Calculated properties

Tl3Ca (Pm-3m), crystal structure from r2SCAN; hybrid DFT (HSE06); v_F (Fermi-surface average) 12.3 ×10⁵ m/s
YNi2 (Fd-3m), r2SCAN structure; DFT (r2SCAN); v_F (Fermi-surface average) 4.00 ×10⁵ m/s
Ta5B6 (Cmmm), r2SCAN structure, axes a < c < b; hybrid DFT (HSE06); v_F (Fermi-surface average) 8.13 ×10⁵ m/s
ThSi2-type barium digermanide (I41/amd), crystal structure from r2SCAN; LAK; v_F (Fermi-surface average) 4.94 ×10⁵ m/s
Ca3Cu2Al7 (R-3m), r2SCAN structure; LAK; v_F (Fermi-surface average) 7.30 ×10⁵ m/s
NbVP (Pnma), r2SCAN structure, axes b < a < c; LAK; v_F (Fermi-surface average) 4.27 ×10⁵ m/s
Sn2Li7 (Cmmm), r²SCAN geometry, c < a < b setting; LAK; v_F (Fermi-surface average) 6.30 ×10⁵ m/s
Au7K4Ge2 (R-3m), crystal structure from r2SCAN; DFT (r2SCAN); v_F (Fermi-surface average) 5.84 ×10⁵ m/s
GaPd2Y (Pnma), r2SCAN-optimized geometry, lattice parameters a > b > c; hybrid DFT (HSE06); v_F (Fermi-surface average) 4.92 ×10⁵ m/s
Sn2LaLi (Cmcm), r²SCAN geometry, c < a < b setting; DFT (r2SCAN); v_F (Fermi-surface average) 6.87 ×10⁵ m/s
InNa2 (C2221), r2SCAN-relaxed structure, a < c < b; r2SCAN+SOC (remark: its Fermi surface is small, so slight doping could change this greatly); v_F (Fermi-surface average) 3.75 ×10⁵ m/s
FeSi-type ZrSb, crystal structure from r2SCAN; hybrid DFT (HSE06); v_F (Fermi-surface average) 6.46 ×10⁵ m/s
antiperovskite AlY3C, crystal structure from r2SCAN; LAK (remark: its Fermi surface is small, so slight doping could change this greatly); v_F (Fermi-surface average) 3.15 ×10⁵ m/s
InPd5As (P4/mmm), crystal structure from r2SCAN; DFT (PBEsol); v_F (Fermi-surface average) 6.90 ×10⁵ m/s
PtTaTe5 (Cmcm), r2SCAN-relaxed structure, a < b < c; r2SCAN+SOC (remark: without dispersion, so weakly bound layers or chains may lie too far apart); v_F (Fermi-surface average) 6.30 ×10⁵ m/s
Tl5Ca3 (Cmcm), crystal structure from r2SCAN, cell edges b, a, c in order of increasing length; r2SCAN+SOC; v_F (Fermi-surface average) 4.25 ×10⁵ m/s
beta-zirconium monosilicide (Cmcm), r²SCAN geometry, c < a < b setting; DFT (PBEsol); v_F (Fermi-surface average) 6.05 ×10⁵ m/s
NiWP2 (P63/mmc), crystal structure from r2SCAN; DFT (PBEsol); v_F (Fermi-surface average) 5.14 ×10⁵ m/s
D024 Pt3Hf (P63/mmc), crystal structure from r2SCAN; DFT (PBEsol); v_F (Fermi-surface average) 5.67 ×10⁵ m/s
AuCu3-type Ga3Sc, crystal structure from r2SCAN; r2SCAN+SOC; v_F (Fermi-surface average) 9.41 ×10⁵ m/s
NbPSe (Immm), r2SCAN-relaxed structure, a < b < c; DFT (PBEsol); v_F (Fermi-surface average) 4.34 ×10⁵ m/s
CoYSi2 (Cmcm), r²SCAN geometry, c < a < b setting; LAK; v_F (Fermi-surface average) 5.78 ×10⁵ m/s
B20 rhodium germanide (P213), crystal structure from r2SCAN; hybrid DFT (HSE06); v_F (Fermi-surface average) 4.35 ×10⁵ m/s
Ru2Si (Pnma), crystal structure from r2SCAN, cell edges b, a, c in order of increasing length; DFT (PBEsol); v_F (Fermi-surface average) 3.15 ×10⁵ m/s